First-principles data

* Lu₃TeS₂ (space group P3̄m1), cell parameters taken from La₃TeS₂: HSE06 density of states within about 0.2 eV of the Fermi energy 0.548 states/eV per atom
* In₂Ga₂Sb₃As (space group P4mm): PET-OMAD-S (machine-learned potential) incompressibility 45 GPa
* SnMoGe2 (space group Pmc21), on the lattice of SnPbGe2: HSE06 density of states within about 0.2 eV of the Fermi energy 0.144 states/eV per atom, spin polarisation near the Fermi level 97.64 %, largest single-site spin moment (m_max) 1.978 Bohr magnetons
* RhGaS (space group Pmn2₁), under uniaxial strain of +1% in the [010] direction: HSE06 (remark: without LO-TO splitting) highest optical phonon frequency at Γ 419 cm⁻¹
* Ba2Zn3S5 (space group Cmmm): PBEsol calculated band gap 0.0 eV
* lanthanum trialuminide (space group Pm3̄m): WC (remark: doubtful: it includes the strain energy of another functional's geometry) relative energy vs. the P63/mmc polymorph 130.8 meV/atom
* LaFCl2 (space group C2/c): HSE06 cell volume per atom 24 Å³ per atom
* fcc iridium, -0.8% isotropic strain within the (111) plane: r2SCAN electrical resistivity at 300 K 4 uOhm cm [experiment: unstrained Ir (Fm-3m): resistivity = 5.3 μΩ cm (298 K, near room temperature)]